Calculated properties

bare (110)-oriented tungsten surface, surface W atom (bonded to H and 10 W, and to C of the adsorbate; level with the adsorbate-free surface's top heavy atom) beside intact adsorbed Hf(NEtMe)4, 0.67 nm⁻² coverage by r²SCAN ΔSCF on r²SCAN+rVV10 geometries (remark: its lab check passed, but had no case like this) → W 4f7/2 binding energy (referenced to the Fermi level, calibrated to one measured line) 31.16 eV, EB(W 4f7/2) − EB(substrate W 4f7/2) -0.23 eV, W 4f7/2 CLS in the initial-state approximation, relative to the substrate peak -0.07 eV, final-state component of the W 4f7/2 CLS (referenced to the substrate line) -0.16 eV